- tetragonal Mn2AlSi [P4/mmm], antimony dopant on a silicon site, 1 out of 8: PBEsol+DMFT maximum PM-phase persistent d-shell moment 1.011 μB, largest instantaneous d-shell magnetic moment 2.115 μB
- MgPbF6 [R-3], (11-20) surface, 10.6 Å film: r2SCAN+SOC conduction band minimum below the vacuum level 6.39 eV